formula, space group, system, functional, result
monoclinic gallium oxide, -, "vacancy–N complex (VO–NO), -1 charge state, on two oxygen sites, the first with 3 gallium neighbors at 1.84–1.94 Å, the second with 4 at 1.87–2.07 Å", r2SCAN meta-GGA, Bader charge on a single Ga atom at 1.4 Å from the defect centre 1.82 e; Bader charge on a single Ga atom at 2.2 Å from the defect centre 1.32 e; Bader charge on a single Ga atom at 2.3 Å from the defect centre 1.83 e; Bader charge on a single O atom at 2.4 Å from the defect centre -1.31 e; Bader charge on a single Ga atom at 2.5 Å from the defect centre 1.94 e; mean QTAIM charge q(O) of 2 atoms 2.5 Å from the centre of the defect -1.30 e
IGZO (InGaZnO₄), "P2/m, monoclinic", "H–vacancy complex (Hᵢ–V_{O}), ordered rows of gallium and zinc, defect charge +1, at the oxygen position 1.88 to 2.15 Å from 2 Ga and 1.97 Å from 2 Zn", r2SCAN meta-GGA, Bader charge on a single Ga atom at 1.8 Å from the defect centre 1.80 e; mean QTAIM charge q(Zn) of 2 atoms 2.0 Å from the centre of the defect 1.27 e; Bader charge on a single Ga atom at 2.5 Å from the defect centre 1.88 e; Bader charge on a single O atom at 2.5 Å from the defect centre -1.29 e; mean QTAIM charge q(O) of 2 atoms 2.7 Å from the centre of the defect -1.29 e; Bader charge on a single O atom at 2.8 Å from the defect centre -1.30 e